Calculated properties

Within DFT (r2SCAN), Cd$_{2}$Ru$_{2}$O$_{7}$(110) surface in Fd$\bar{3}$m, no. 227 is found to have an E$_{surf}$ of 1.32 J m-2.